Simulation summary

[RPBE on rescaled r2SCAN geometries] RuAl [Pm-3m], free-standing 3.01 nm thick (111) film, 35 atomic layers, both faces Al-terminated, 300 K, current along [10-1] (remark: not checked against measurements): ballistic conductance per width (Fermi level shifted by -0.2 eV) = 39.5 G₀/nm, ballistic conductance per width (Fermi level shifted by -0.1 eV) = 35.8 G₀/nm, ballistic conductance per width (Fermi level shifted by +0.1 eV) = 31.9 G₀/nm, ballistic conductance per width (Fermi level shifted by +0.2 eV) = 27.3 G₀/nm